monoclinic ordered In0.125Ga0.625Al0.25Sb [Cm]; DFT-PBEsol; cell length a 29.69 Å; lattice parameter b 4.358 Å; unit-cell edge length c 7.534 Å; crystallographic density D_x 5.254 g/cc; mean nearest-neighbour distance 2.660 Å; lattice parameter β (conventional cell) 104.7 deg